Simulation summary

We ran Boltzmann equation in the hybrid HSE06 on beta-tin tetraborate (temperature: 300) and found that its HSE06-BTE ⟨κ$_l$⟩ at 300 K is 6.69 W/m-K, its smallest eigenvalue of κ$_{lat}$ (HSE06, phonon BTE, T = 300 K) is 4.25 W/m-K, its ratio of maximum to minimum directional lattice thermal conductivity at 300 K from the Boltzmann transport equation with HSE06 is 1.89, its average phonon broadening relative to mode frequency at 300 K from the BTE with the HSE06 hybrid functional is 1.16 % and its κ$_C$/(κ$_P$ + κ$_C$) at 300 K (phonon BTE, HSE06) is 7.09 %.